Calculated properties

According to ωB97M-V//PBE0-D3(BJ), the gas-phase reaction W(CO)5(PH3) → W(CO)5 + PH3 (remark: this method missed its lab check) has a Gibbs energy of reaction at 700 K and 1 bar of 56 kJ/mol.